Computed values

Nb3Ir (space group Pm-3n), Na substituting for Nb, 1 in 24 by PBEsol -> electronic density of states near the Fermi level (within about 0.4 eV) 0.730 states/eV per atom